| Formula | Symmetry | Functional | Formation enthalpy [eV per atom] |
|---|---|---|---|
| Gd5Si3 | P63/mcm | PBE+D3 | -0.71 |